Computed values

| formula | functional | remark | result | observed |
|---|---|---|---|---|
| tetragonal AlInAs2 (100) [zincblende (110)]/rhombohedral BaTiO3 (11-20) heterostructure | r2SCAN+rVV10 with HSE06 band edges | - | barrier height for holes going from AlInAs2 to BaTiO3 3.50 eV; barrier height for electrons going from BaTiO3 to AlInAs2 1.23 eV | - |
| rhombohedral KLaTe2 (10-11)/rhombohedral LiNbO3 (11-20) heterostructure | r2SCAN+rVV10 with HSE06 band edges | - | barrier height for holes going from KLaTe2 to LiNbO3 3.42 eV; barrier height for electrons going from LiNbO3 to KLaTe2 0.34 eV | - |
| cubic AlAs (110)/cubic Ge (110) heterostructure | r2SCAN+rVV10 | - | barrier height for holes going from AlAs to Ge -1.17 eV | the interface of Ge with AlAs: valence band offset 0.95 eV (in size, amorphous Ge deposited on AlAs(110), photoemission) |
| cubic NiO (100)/cubic ZnSe (100) heterostructure | r2SCAN+rVV10 with HSE06 band edges | - | barrier height for holes going from NiO to ZnSe -0.89 eV; barrier height for electrons going from ZnSe to NiO 1.39 eV | - |
| Pmc21 AlGaN2(100) [wurtzite (11-20)] on I-42d CuBSe2(101) | r2SCAN+rVV10 with HSE06 band edges | - | barrier height for holes going from AlGaN2 to CuBSe2 -2.08 eV; barrier height for electrons going from CuBSe2 to AlGaN2 -0.04 eV | - |
| trigonal Ho2O2Se (01-11)/tetragonal SnO (001) heterostructure | r2SCAN+rVV10 with HSE06 band edges | 4f levels left out | barrier height for holes going from Ho2O2Se to SnO -0.55 eV; barrier height for electrons going from SnO to Ho2O2Se 2.17 eV | - |
| SiO2 (100) (I-42d)/cubic ScF3 (110) heterostructure | r2SCAN+rVV10 with HSE06 band edges | - | barrier height for holes going from SiO2 to ScF3 1.60 eV; barrier height for electrons going from ScF3 to SiO2 0.63 eV | - |
| P21/c La2SiO5(100) on Pbca HfO2(010) | r2SCAN+rVV10 with HSE06 band edges | - | barrier height for holes going from La2SiO5 to HfO2 -0.11 eV; barrier height for electrons going from HfO2 to La2SiO5 0.12 eV | - |
| tetragonal Cu2HgGeS4 (001)/rhombohedral LaCuO2 (01-12) heterostructure | r2SCAN+rVV10 with HSE06 band edges | - | barrier height for holes going from Cu2HgGeS4 to LaCuO2 0.50 eV; barrier height for electrons going from LaCuO2 to Cu2HgGeS4 -2.24 eV | - |
| orthorhombic SrSi6N8 (010)/monoclinic HfZrO4 (001) [ferroelectric hafnia (100)] heterostructure | r2SCAN+rVV10 with HSE06 band edges | - | barrier height for holes going from SrSi6N8 to HfZrO4 2.52 eV; barrier height for electrons going from HfZrO4 to SrSi6N8 1.25 eV | - |
| I-42d CuAlTe2(110) on I-42d CdSnP2(110) | HSE | not checked against measurements | barrier height for holes going from CuAlTe2 to CdSnP2 0.37 eV; barrier height for electrons going from CdSnP2 to CuAlTe2 1.28 eV | - |
| TiO2 (112) (I41/amd)/cubic SrTe (100) heterostructure | r2SCAN+rVV10 with HSE06 band edges | - | barrier height for holes going from TiO2 to SrTe -3.06 eV; barrier height for electrons going from SrTe to TiO2 -1.67 eV | - |